First-principles data

With DFT (r2SCAN), we obtain for tetragonal intermetallic LiTi2NbIn2 in P4/mmm, #123 a heat of formation of -0.23 eV per atom.
Calculations on tetragonal lanthanum scandium silicide (LaScSi) in I4/mmm, #139 with r2SCAN+rVV10 yield a heat of formation of -0.71 eV per atom.
With DFT (r2SCAN), we obtain for ReGa2Ge in P42/mnm a heat of formation of -0.08 eV per atom.
Calculations on CsOsO3N in C2/m with DFT (r2SCAN) yield a heat of formation of -1.07 eV per atom.
With r2SCAN+rVV10, we obtain for rhombohedral BNa3P2 in R-3c, #167 a heat of formation of -0.45 eV per atom.
With r2SCAN+rVV10, we obtain for hexagonal potassium copper sulfide (K2Cu3S3) in P63/mcm, #193 a heat of formation of -0.71 eV per atom.
With DFT (r2SCAN), we obtain for fluorite-type H2Nb in Fm-3m, #225 a heat of formation of -0.27 eV per atom.
With DFT (r2SCAN), we obtain for hexagonal BMo2Si3Ti3 in P63/mcm, #193 a heat of formation of -0.74 eV per atom.
Calculations on PdAu2 in Immm with DFT (r2SCAN) yield a heat of formation of -0.10 eV per atom.
Calculations on monoclinic Cd2IP3 in C2/c, #15 with DFT (r2SCAN) yield a heat of formation of -0.33 eV per atom.
Calculations on hexagonal intermetallic Na2CdSn in P63/mmc, #194 with r2SCAN+rVV10 yield a heat of formation of -0.27 eV per atom.
With DFT (r2SCAN), we obtain for rhombohedral rubidium calcium iridium hydride (RbCaIrH6) in R3m, #160 a heat of formation of -0.56 eV per atom.
With r2SCAN+rVV10, we obtain for Ba2TiTaS6 in P-3m1 a heat of formation of -1.91 eV per atom.
With DFT (r2SCAN), we obtain for orthorhombic C4HgN4PbS4 in I222, #23 a heat of formation of 0.20 eV per atom.
Calculations on tetragonal intermetallic YZrBi in I4/mmm, #139 with DFT (PBE) yield a heat of formation of -0.58 eV per atom.
With DFT (r2SCAN), we obtain for orthorhombic lithium calcium rhodium nitride (LiCa2RhN2) in Pmmm, #47 a heat of formation of -0.72 eV per atom.
With DFT (r2SCAN), we obtain for RaAu in Fm-3m a heat of formation of -0.71 eV per atom.
Calculations on PbCu2Sn3S8 in R-3m with DFT (r2SCAN) yield a heat of formation of -0.49 eV per atom.
Calculations on pyrophyllite-1Tc (AlHO6Si2) with r2SCAN+rVV10 yield a heat of formation of -2.85 eV per atom. Experimentally, it has a formation enthalpy of -5628.8 kJ/mol for Al2Si4O10(OH)2 (pyrophyllite, 298.15 K).
Calculations on monoclinic potassium thorium molybdenum oxide (K2ThMo3O12) in C2/c, #15 with DFT (r2SCAN) yield a heat of formation of -2.57 eV per atom.
With DFT (r2SCAN), we obtain for cubic titanium nickel hydride (TiNi3H4) in Pm-3m, #221 a heat of formation of -0.13 eV per atom.
With DFT (r2SCAN), we obtain for hexagonal barium carbide (BaC8) in P6/mmm, #191 a heat of formation of -0.11 eV per atom.
Calculations on monoclinic F2OTi in Cc, #9 with r2SCAN+rVV10 yield a heat of formation of -3.51 eV per atom.
Calculations on Li2PtP in F-43m with DFT (r2SCAN) yield a heat of formation of -0.72 eV per atom.